First-principles data

Formula  Space group  Case  Theory  Direction-averaged lattice thermal conductivity κ_lat at 300 K from the HSE06 phonon BTE [W m-1 K-1]  LTC in the most thermally resistive direction at 300 K from the phonon Boltzmann equation at the HSE06 level [W m-1 K-1]  Lattice thermal conductivity anisotropy ratio κ_max/κ_min at 300 K (BTE, HSE06)  Average phonon broadening relative to mode frequency at 300 K from the BTE with the HSE06 hybrid functional [%]  Wave-like tunneling fraction of κL at 300 K from the Boltzmann transport equation with HSE06 [%]
B2AsP  I-42d, no. 122  temperature: 300  Boltzmann equation in the hybrid HSE06  297.70  296.32  1.01  0.10  0.09